crystal  symmetry  functional  bulk modulus B$_0$ [GPa]
RuPt$_2$AgAl$_2$  P-4m2  DFT-PBEsol  158
Ti$_4$NbC$_4$  I4/m  MACE-MPA-0 (machine-learned potential)  239
ScZrCoZn  P4mm  DFT-HSE06  97
Li$_2$TlAsS$_4$  I-42m  DFT-PBEsol  31
CuAuIn  Imma  DFT-r2SCAN  93
MgPtCuGa  F-43m  DFT-HSE06  127
CaRuSn  P4/nmm  DFT-HSE06  61
BaMgAsH  P3m1  PET-OMat-S (machine-learned potential)  36
Zr$_2$PbAsTe$_2$  P-4m2  rVV10  79
GaAl$_3$P$_2$Bi$_2$  R3m  DFT-PBEsol  55
CoCuAl$_2$  Pmc2$_1$  PET-OMat-S (machine-learned potential)  132
CuAg$_2$Al  I4/mmm  DFT-PBEsol  128